Computed values

Nb5MoC3N3 in P3m1 | GGA-PBEsol | electronic density of states near the Fermi level (within about 0.4 eV) 0.376 states/eV per atom
orthorhombic Co<sub>2</sub>BaS<sub>3</sub> in Cmcm, No. 63, Cl-for-S substitution (4-fold site), 1/12 substitution | r²SCAN+rVV10 (remark: doubtful) | electronic density of states near the Fermi level (within about 0.4 eV) 0.462 states/eV per atom | DOS spin polarization near E<sub>F</sub> -18.18 % | net spin magnetization integrated over the cell 17.31 μ_B
Cu7Al in Fm-3m, neutral Cu-on-Al antisite, 32-atom cell | MS-B86bl | electronic density of states near the Fermi level (within about 0.4 eV) 0.294 states/eV per atom
hexagonal Rh<sub>3</sub>ScB<sub>4</sub> in P6<sub>3</sub>/m, No. 176, neutral B vacancy (8-fold site), cell size N<sub>atoms</sub> = 32 | DFT-LDA | electronic density of states near the Fermi level (within about 0.4 eV) 0.286 states/eV per atom
orthorhombic MoHfSi in Pnma, No. 62, neutral Mo vacancy, cell size N<sub>atoms</sub> = 24 | GGA-PBEsol | electronic density of states near the Fermi level (within about 0.4 eV) 0.422 states/eV per atom
monoclinic W<sub>2</sub>Ta<sub>2</sub>SSe<sub>7</sub> in Pm, No. 6 | r²SCAN+rVV10 | electronic density of states near the Fermi level (within about 0.4 eV) 0.440 states/eV per atom
tetragonal In<sub>2</sub>ScY<sub>5</sub>N<sub>2</sub> in I4/mmm, No. 139 | DFT-LDA | electronic density of states near the Fermi level (within about 0.4 eV) 0.420 states/eV per atom
tetragonal In<sub>2</sub>AgAu<sub>9</sub> in P4/mmm, No. 123 | r²SCAN+SOC | electronic density of states near the Fermi level (within about 0.4 eV) 0.309 states/eV per atom
monoclinic Al<sub>4</sub>Cu<sub>3</sub>Ag<sub>2</sub>Ti in Cm, No. 8 | HLE17 | electronic density of states near the Fermi level (within about 0.4 eV) 0.541 states/eV per atom
tetragonal Ga<sub>2</sub>AgSe<sub>4</sub> in I-4, No. 82 | r²SCAN | electronic density of states near the Fermi level (within about 0.4 eV) 0.632 states/eV per atom
orthorhombic PdLa<sub>2</sub>Si<sub>3</sub> in Fmmm, No. 69 | HSE | electronic density of states near the Fermi level (within about 0.4 eV) 0.388 states/eV per atom
beta-WB in Cmcm, No. 63, Ag-for-W substitution, 1/14 substitution | r²SCAN+SOC | electronic density of states near the Fermi level (within about 0.4 eV) 0.347 states/eV per atom
Au3Ag2In3 in C2/m, neutral Ag interstitial, 24-atom cell | r²SCAN | electronic density of states near the Fermi level (within about 0.4 eV) 0.278 states/eV per atom
cubic CoRhMnGe in F-43m, No. 216, Ga-for-Co substitution, doped with 12.5% gallium | r²SCAN | electronic density of states near the Fermi level (within about 0.4 eV) 0.308 states/eV per atom | DOS spin polarization near E<sub>F</sub> 48.07 % | net spin magnetization integrated over the cell 40.15 μ_B | max. atomic spin moment m<sub>s</sub> 3.642 μ_B
tetragonal Ag<sub>2</sub>Pd<sub>5</sub>Te in I4mm, No. 107, neutral Ag vacancy, cell size N<sub>atoms</sub> = 32 | r²SCAN | electronic density of states near the Fermi level (within about 0.4 eV) 0.440 states/eV per atom
tetragonal Rh<sub>2</sub>SrB<sub>2</sub>N in I4/mmm, No. 139 | HSE | electronic density of states near the Fermi level (within about 0.4 eV) 0.164 states/eV per atom
tetragonal Al<sub>6</sub>AgSr in P4/mmm, No. 123 | vdW-DF2 | electronic density of states near the Fermi level (within about 0.4 eV) 0.272 states/eV per atom
cubic CuSbSe in P2<sub>1</sub>3, No. 198, As-for-Sb substitution, 1/8 substitution | DFT-LDA | electronic density of states near the Fermi level (within about 0.4 eV) 0.458 states/eV per atom
La6PdIn2 in P-62m | HSE | electronic density of states near the Fermi level (within about 0.4 eV) 1.089 states/eV per atom
monoclinic ReMo<sub>3</sub>S<sub>5</sub>Se<sub>3</sub> in Cm, No. 8 | MS-PBEl | electronic density of states near the Fermi level (within about 0.4 eV) 0.254 states/eV per atom
Co8Pt3 in C2/m | r²SCAN+rVV10 | electronic density of states near the Fermi level (within about 0.4 eV) 0.836 states/eV per atom | DOS spin polarization near E<sub>F</sub> -70.28 % | max. atomic spin moment m<sub>s</sub> 2.064 μ_B
tetragonal Ga<sub>4</sub>N<sub>2</sub>AsSb in P-4m2, No. 115 | rMS-RPBEl (remark: doubtful) | electronic density of states near the Fermi level (within about 0.4 eV) 0.182 states/eV per atom
hexagonal Ni<sub>6</sub>ZrSi<sub>4</sub> in P-6m2, No. 187, Ga-for-Si substitution (6-fold site), 1/12 substitution | r²SCAN | electronic density of states near the Fermi level (within about 0.4 eV) 0.483 states/eV per atom
HfTaS2Se2, isolated sheet | r²SCAN+rVV10 | electronic density of states near the Fermi level (within about 0.4 eV) 0.359 states/eV per atom